Computed values

Task: estimate the HSE06 result for Bi2Ge2O7 in Fd-3m, cubic.
Answer: magnetic moment 0.0 μB per atom

Task: estimate the r2SCAN+rVV10 result for Be13Cu2Te14 in Pm, monoclinic.
Answer: magnetic moment 0.0 μB per atom

Q: What does r2SCAN+rVV10 give for Ta2SnO6 in P-31m, trigonal?
A: The magnetic moment is 0.0 μB per atom.

Task: estimate the r2SCAN result for Sc7Zn3B10 in Amm2.
Answer: magnetic moment 0.0 μB per atom

Q: What does r2SCAN+rVV10 give for Tl2HgS2 in I4/mmm?
A: The magnetic moment is 0.0 μB per atom.

Task: estimate the r2SCAN result for HfH3 in Pm-3n.
Answer: magnetic moment 0.0 μB per atom

Q: What does r2SCAN give for HfTiTa2Re4 in P4/mmm?
A: The magnetic moment is 0.0 μB per atom.

Task: estimate the HSEsol result for MgAuAlS3 in R3m.
Answer: magnetic moment 0.0 μB per atom